At the r2SCAN+rVV10 level, MgZr₂N (C2/m) shows a D(E) averaged from about 0.2 eV below to about 0.2 eV above EF of 0.617 states/eV per atom and a mean magnitude of the group velocity on the Fermi surface of 3.193 10⁵ m/s. According to PBEsol, Ba₃Ni₂O₅ (Immm) has a D(E) averaged from about 0.2 eV below to about 0.2 eV above EF of 0.690 states/eV per atom, a spin polarization near the Fermi level of -48.85 % and a highest spin moment of any atom of 0.252 μ_B. At the r2SCAN-L level, Zr₂TiBi (Cmcm) (uniaxial strain ε = -2.25% along [001]) shows a D(E) averaged from about 0.2 eV below to about 0.2 eV above EF of 1.103 states/eV per atom. According to GAM, Nb₄VRh₅ (P4/mmm) has a D(E) averaged from about 0.2 eV below to about 0.2 eV above EF of 0.976 states/eV per atom. At the rev-vdW-DF2 level, NbW₂Pt₂Al₄ (C222) (P = 4 GPa) shows a D(E) averaged from about 0.2 eV below to about 0.2 eV above EF of 0.680 states/eV per atom. According to PBEsol, Zr₆RuRh (I4/mmm) (-1.2% (001) biaxial strain) has a D(E) averaged from about 0.2 eV below to about 0.2 eV above EF of 0.935 states/eV per atom, an E_strained − E_unstrained of 3.449 meV per atom and a ⟨σ∥⟩ (tension positive) of -2.325 GPa. At the r2SCAN level, TiGe (P2₁3) shows a D(E) averaged from about 0.2 eV below to about 0.2 eV above EF of 0.896 states/eV per atom. According to optB88-vdW, AuCu₂GaS₄ (I4̄2m) has a D(E) averaged from about 0.2 eV below to about 0.2 eV above EF of 0.653 states/eV per atom. At the LDA level, NbPt₂Al (Fm3̄m) shows a D(E) averaged from about 0.2 eV below to about 0.2 eV above EF of 0.783 states/eV per atom and a mean magnitude of the group velocity on the Fermi surface of 4.474 10⁵ m/s. At the MGGAC level, Os4FeGa5 (P4/mmm) shows a D(E) averaged from about 0.2 eV below to about 0.2 eV above EF of 0.639 states/eV per atom, a spin polarization near the Fermi level of -18.86 % and a highest spin moment of any atom of 2.437 μ_B. At the r2SCAN level, tetragonal Mo2B (I4/mcm) shows a D(E) averaged from about 0.2 eV below to about 0.2 eV above EF of 0.648 states/eV per atom. At the LDA level, La₄Au₃Ag (Pmm2) shows a D(E) averaged from about 0.2 eV below to about 0.2 eV above EF of 0.803 states/eV per atom. At the PBEsol level, MnFe4 (C2/m) (+3.6% biaxial strain in the (001) plane, other dimensions held) shows a D(E) averaged from about 0.2 eV below to about 0.2 eV above EF of 0.919 states/eV per atom, a spin polarization near the Fermi level of 40.79 %, a highest spin moment of any atom of 2.324 μ_B, an E_strained − E_unstrained of 43.05 meV per atom and a ⟨σ∥⟩ (tension positive) of 16.38 GPa. According to PBEsol, FeCo₂Ge₄ (C2/m) (+2.4% (001) biaxial strain) has a D(E) averaged from about 0.2 eV below to about 0.2 eV above EF of 0.567 states/eV per atom, a spin polarization near the Fermi level of -14.97 %, a highest spin moment of any atom of 0.392 μ_B, an E_strained − E_unstrained of 10.98 meV per atom and a ⟨σ∥⟩ (tension positive) of 4.806 GPa. According to OFR2, UCo₂Ge₂ (I4/mmm) (+2.4% (001) biaxial strain, out-of-plane dimension fixed) (remark: doubtful: the run may have ended in a false, metastable or unconverged electronic or spin state) has a D(E) averaged from about 0.2 eV below to about 0.2 eV above EF of 0.799 states/eV per atom, a spin polarization near the Fermi level of 16.60 % and a highest spin moment of any atom of 2.096 μ_B. According to PBEsol, neptunium diantimonide (NpSb₂) (P4/nmm) (remark: not the ground state) has a D(E) averaged from about 0.2 eV below to about 0.2 eV above EF of 2.739 states/eV per atom, a spin polarization near the Fermi level of 79.75 % and a highest spin moment of any atom of 3.257 μ_B. When NpSb2 (LaSb2 type, Cmce) is measured, the ordered moment is 1.9 μB (for Np). According to OFR2, LaPd₆Bi (P4/mmm) has a D(E) averaged from about 0.2 eV below to about 0.2 eV above EF of 0.296 states/eV per atom. At the PBEsol level, VFe₈ (I4/mmm) (+0.75% (001) biaxial strain) (remark: doubtful) shows a D(E) averaged from about 0.2 eV below to about 0.2 eV above EF of 0.695 states/eV per atom, a spin polarization near the Fermi level of 21.77 %, a highest spin moment of any atom of 2.198 μ_B, an E_strained − E_unstrained of 1.072 meV per atom and a ⟨σ∥⟩ (tension positive) of 2.197 GPa. At the WC level, CeMn₃B₂ (P6/mmm) shows a D(E) averaged from about 0.2 eV below to about 0.2 eV above EF of 1.031 states/eV per atom, a spin polarization near the Fermi level of -58.69 % and a highest spin moment of any atom of 1.417 μ_B. At the MS0 level, β-W-type Nb₃In shows a D(E) averaged from about 0.2 eV below to about 0.2 eV above EF of 1.441 states/eV per atom. According to BLYP, δ′-niobium nitride (+1.12% shear deformation between [0001] and [11̄00]) has a D(E) averaged from about 0.2 eV below to about 0.2 eV above EF of 0.220 states/eV per atom, a mean magnitude of the group velocity on the Fermi surface of 4.100 10⁵ m/s, an E_strained − E_unstrained of 0.735 meV per atom and a shear stress of 1.891 GPa. According to vdW-DF-cx, LaPtGe₂ (Cmcm) (uniaxial strain ε = +3.6% along [010]) has a D(E) averaged from about 0.2 eV below to about 0.2 eV above EF of 0.372 states/eV per atom. At the AM05 level, VRuCoGa (P4mm) shows a D(E) averaged from about 0.2 eV below to about 0.2 eV above EF of 0.961 states/eV per atom, a mean magnitude of the group velocity on the Fermi surface of 1.555 10⁵ m/s, a spin polarization near the Fermi level of 32.15 % and a highest spin moment of any atom of 0.601 μ_B. According to r2SCAN, rhombohedral silver antimony telluride has a D(E) averaged from about 0.2 eV below to about 0.2 eV above EF of 0.214 states/eV per atom, a mean magnitude of the group velocity on the Fermi surface of 5.682 10⁵ m/s, a G_VRH of 19.54 GPa, a Young's modulus (Voigt–Reuss–Hill average) of 52.26 GPa, a ΔE (vs. Cmmm phase) of -101.2 meV per atom and a ν (Hill average) of 0.337.